HgNa2O2 in I4/mmm, No. 139 by r2SCAN (remark: doubtful) => orientationally averaged effective hole mass (harmonic average) 1.931 m₀
AlBP2 in P3m1 by WC => orientationally averaged effective hole mass (harmonic average) 0.411 m₀
Li3P in Fm-3m by rSCAN => orientationally averaged effective hole mass (harmonic average) 0.427 m₀
NaNCO in R3m, +1.5% biaxial strain in the (0001) plane by r2SCAN => orientationally averaged effective hole mass (harmonic average) 2.394 m₀, energy difference ΔE with respect to the unstrained lattice 0.618 meV/atom, mean in-plane stress σ∥ (positive = tensile) 0.654 GPa